DFT results

With r2SCAN-D4//ωB97X-D3(BJ), we obtain for the gas-phase abstraction Mo(N(CH3)2)4 + H → Mo(CH3NCH2)(N(CH3)2)3 + H2 (remark: the same calculation in ωB97M-V missed its lab check on activation energies; part of the path wasn't followed, so the barrier may be higher) a doublet TS enthalpy relative to isolated reactants (T = 298 K) of -97.4 kJ/mol. With ωB97M-V//ωB97X-D3(BJ), we obtain for the gas-phase oxygen transfer WO2Cl2 + CO → WOCl2 + CO2 (remark: this method missed its lab check on activation energies; the saddle lies below the separated products; strong spin-orbit coupling is left out) a Δ‡H at 298 K (singlet PES, referenced to separated reactants) of 112.5 kJ/mol.